When CH2* → CH* + H* on Mo(321) is calculated with RPBE//rev-vdW-DF2 (remark: not checked against measurements), the reaction energy for separately adsorbed reactants and products is -0.59 eV. When the reaction NiCl* + H* → Ni* + HCl* on Al/Ni-terminated NiAl(110) is calculated with rev-vdW-DF2 (remark: this method puts whole depositions too far uphill), the reaction energy for separately adsorbed reactants and products is 1.52 eV.